First-principles data

Crystal & Space group & Case & Method & Remark & on-site spring constant k$_{min}$ of cerium in the most compliant direction [eV/Å²] & on-site IFC of Ce (intermediate axis) [eV/Å²] & Ce self-force constant along the stiffest principal axis [eV/Å²] \\
\hline
C & Fd-3m & Ce on C's site, charge +2 & PBEsol & from a small supercell, whose images affect the defect strongly & 30.2 & 30.2 & 72.9 \\